Simulation summary

When a (010) slab of Pt₅NiGe₄ (Amm2, orthorhombic) (t_film = 6.9 Å) is calculated with GGA-PBEsol, the work function Φ is 4.89 eV. We ran r2SCAN+D3(BJ) on HfZrNb₂S₈ (C2/m, monoclinic) and found that its DOS within ~0.4 eV of EF is 0.351 states/eV per atom. When the (10-10) surface of Zn2Al3 (P-3m1) (9.7 Å film) is calculated with GGA-PBEsol (remark: doubtful), the DOS within ~0.2 eV of EF is 0.371 states/eV per atom. We ran MACE-MPA-0+D3(BJ) (machine-learned potential) on Cd4HgSe5 (R3m) (remark: without LO-TO splitting) and found that its top zone-centre optical mode is 191 cm⁻¹. When a (010) slab of ZrTaC₂ (Pmmn, orthorhombic) (t_film = 9.1 Å) is calculated with DFT-LDA, the DOS within ~0.2 eV of EF is 0.204 states/eV per atom. We ran r²SCAN on BaSrPt (F4̄3m, cubic) and found that its a-axis lattice constant is 7.530 Å. When a (111) slab of WFe₃ (Pm3̄m, cubic) (t_film = 6.2 Å) is calculated with r²SCAN, the net spin moment is 1.13 μB/atom. When a Te-for-Se substitution (Te_{Se}) (site 8 of 9) in VPt₄SSe₉ (P3m1, trigonal) (sublattice concentration 1/27) is calculated with HSE06+D3(BJ) (remark: doubtful: the cells may differ in a second way, such as a distortion that only some of them made, so their differences needn't come from the stated change), the net spin magnetization integrated over the cell is 4.467 μB and the maximum local spin moment is 1.760 μB. When Cd₂Zn₃S₂Se₃ (Imm2, orthorhombic) is calculated with r²SCAN, the effective mass of electrons is 0.14 mₑ. When Ag₂MnCr₂S₆ (C2/m, monoclinic) is calculated with HISS, the theoretical band gap is 0.95 eV. We ran rVV10 on a Bi-for-Sb substitution (BiSb) (site 2 of 3) in GeSb₃Se₆ (P1, triclinic) (sublattice concentration 1/9) (remark: doubtful: the cells may differ in a second way, such as a distortion that only some of them made, so their differences needn't come from the stated change) and found that its a-axis lattice constant is 7.289 Å, its b is 7.130 Å, its c lattice constant is 7.859 Å, its average bond length at the dopant site (3 nearest neighbors) is 2.897 Å and its change in average atomic volume is -4.105 %. When neutral antisite Rh on the Hf sublattice (RhHf) in Hf₃Rh₃Ni₂B (P6̄2m, hexagonal) (27-atom supercell) is calculated with DFT-LDA, the DOS within ~0.4 eV of EF is 0.478 states/eV per atom. We ran r²SCAN on Ta₃W₅ (P4/mmm, tetragonal) and found that its formation energy is -0.11 eV per atom. When Nb2C (P-3m1) is calculated with GGA-PBEsol, the DOS within ~0.4 eV of EF is 0.518 states/eV per atom. We ran r²SCAN on Nb₃GaN (Cmcm, orthorhombic) and found that its bulk modulus is 220 GPa. We ran r²SCAN on a Pd-for-Co substitution (PdCo) (site 2 of 4) in ScHf₂NbCo₈ (R3m, rhombohedral) (sublattice concentration 1/24) and found that its a-axis lattice constant is 4.789 Å, its c lattice constant is 23.64 Å, its average bond length at the dopant site (6 nearest neighbors) is 2.510 Å and its change in average atomic volume is 1.319 %. When the (100) surface of KMnCl3 (P4/mbm) (10.3 Å film) is calculated with PET-OMat-S (machine-learned potential) (remark: not the ground state), the specific surface energy is 0.13 J/m². When NaAg₂SbBr₆ (R3, rhombohedral) is calculated with r²SCAN, the a-axis lattice constant is 7.243 Å and the c lattice constant is 19.63 Å. When neutral antisite Sb on the In sublattice (SbIn) (next to 3 P and 1 Sb) in In₅P₂As₂Sb (Cm, monoclinic) (30 atoms per supercell, pure elements as reference) is calculated with r²SCAN, the formation enthalpy is 2.03 eV. When neutral antisite Ge on the C sublattice (GeC) (site 1 of 2) in 4H-GeC (32-atom supercell) is calculated with GW (G0W0 from r2SCAN), the theoretical largest energy gap near the Fermi level is 1.762 eV and the theoretical HOMO-LUMO gap is 1.762 eV. We ran GGA-PBEsol on the (10-11) surface of Ta3In2Se6 (R32) (15.1 Å film) and found that its specific surface energy is 0.99 J/m². When KLiAgVO₄ (I4̄, tetragonal) is calculated with optB88-vdW (remark: doubtful), the direction-averaged hole mass mh (harmonic mean) is 4.891 mₑ. When RhAl2 (I4/mmm) is calculated with r²SCAN, the theoretical band gap is 0.00 eV. When a (001) slab of Nb₆Mn₅Ru (Immm, orthorhombic) (t_film = 19.4 Å) is calculated with PET-OMat-S (machine-learned potential), the specific surface energy is 2.44 J/m².